At the DD-RSH-CAM level, a H substitutional on O (H<sub>O</sub>) in MgZnO<sub>2</sub> [No. 26] (ordered alloy, Wyckoff position 2a, neighbors: 2 Mg + 2 Zn, mean distance 1.98 Å) shows a distance from the H atom to its nearest neighbour, Zn (charge +1) of 2.03 Å and a displacement of the H atom from the lattice site (charge +1) of 0.12 Å.